At the HLE16 level, the ordered Na0.8Li0.2I (100) surface (Immm) (d_slab = 8.9 Å) shows an electron affinity of 2.16 eV.
According to DFT-PBEsol, MgH2OCl2 (Pnma) has a formation energy of -1.56 eV/atom. As measured, MgH2OCl2 (Pnma) has a formation enthalpy of -966.16 kJ/mol (298 K).